crystal; system; theory; remark; quadrupole coupling C_Q of ¹⁷O [MHz]
a-InGaZnO4 (low density, 5.53 g/cc); O atom (bonded to 1 In and 3 Ga at 1.87 to 2.31 Å), defect-free, quenched sample 7; r2SCAN with semicore states; "such values missed their lab check; a learned potential made the glass"; 3.86